Calculated properties

rhombohedral TaSeS (R-3m), 4 + 4 superlattice by rev-vdW-DF2 -> density of electronic states g(E) within roughly 0.4 eV on either side of the Fermi level 0.478 states/eV per atom
hexagonal Hf2Ru2SiGe (P-6m2), 1 + 1 superlattice by AM05 -> density of electronic states g(E) within roughly 0.4 eV on either side of the Fermi level 0.661 states/eV per atom
orthorhombic TiCu3 (Pmmn) by DFT-PBEsol -> density of electronic states g(E) within roughly 0.4 eV on either side of the Fermi level 0.589 states/eV per atom
orthorhombic Pd2AlCu (Pmmm), 3 + 3 superlattice by DFT-PBEsol -> density of electronic states g(E) within roughly 0.4 eV on either side of the Fermi level 0.284 states/eV per atom, polycrystalline shear modulus in the Voigt-Reuss-Hill approximation 65.81 GPa, Young's modulus (Voigt–Reuss–Hill average) 175.7 GPa, Hill-averaged Poisson ratio 0.335, speed of sound (longitudinal, polycrystalline) 5.329 km s⁻¹, polycrystalline shear wave velocity 2.654 km s⁻¹